Calculated properties

Crystal, Case, Method, Remark, C_Q(⁷¹Ga) [MHz], EFG tensor asymmetry
amorphous Ga2O3, "Ga atom (bonded to 4 O; 3.11 Å from the defect) at an O vacancy (charge +2; the missing O was bonded to 4 Ga; nearest metals Ga at 2.1 Å, Ga at 2.1 Å, Ga at 2.3 Å, Ga at 2.4 Å and Ga at 3.1 Å)", DFT (r2SCAN), such values missed their lab check; a learned potential made the glass, 22.1, 0.29